Calculated properties

Compound, Space group, Case, measured, Functional, Remark, Result
In₄Ga₄SSe₇, "P1, No. 1", "neutral native selenium interstitial, 32-atom supercell, elemental reference states", -, PET-OMat-S+D3(BJ) (machine-learned potential), -, E_form 0.5 eV
YAlSn₂, "P4/mmm, No. 123", "neutral hydrogen at an interstitial site, 32-atom supercell, elemental reference states", -, r2SCAN+D3(BJ)-ATM, doubtful, E_form 0.8 eV
ZrTiSb₂, "P2₁, No. 4", -, -, HSE06, -, theoretical band-gap energy 0.0 eV
Co₃B, "I-42m, No. 121", -, "Co3B (Pnma): band gap = 0 eV (a metal, no gap)", HSE06, -, theoretical band-gap energy 0.0 eV
Hf₂Ru, "P4/mmm, No. 123", "(110) face, 6.8 Å thick film", -, HISS, doubtful: it includes the strain energy of another functional's geometry, surface formation energy 2.3 J m⁻²
Pb₂PdCl₆, "P2₁/c, No. 14", "(001) face, 4.0 Å thick film", -, HSE06, -, CBM depth below vacuum 4.4 eV
BeZnCuGaSe₄, "I-4, No. 82", -, -, HSE06, -, theoretical band-gap energy 2.4 eV
Cs₂Pt₂NiSe₄, "Fmmm, No. 69", -, -, HSE06, -, theoretical band-gap energy 2.0 eV
Cd₃ZnS₃Se, "Cm, No. 8", "(010) face, 4.1 Å thick film", -, r2SCAN+D3(BJ), -, CBM depth below vacuum 3.5 eV
TaMoIr₄Co₂, "Pm, No. 6", -, -, r²SCAN, -, electronic DOS in a window of about ±0.4 eV centered on the Fermi energy 0.648 states/eV per atom; mixing energy relative to TaIr₂Co and MoIr₂Co in the Ama2 structure -4.419 meV/atom
NaGaO₂, "I-42d, No. 122", "(110) face, 7.3 Å thick film", -, r²SCAN, -, ionisation energy 6.0 eV
TaCrAlC, "P6₃mc, No. 186", "(10-10) face, 12.9 Å thick film", -, mBEEF, -, WF 4.3 eV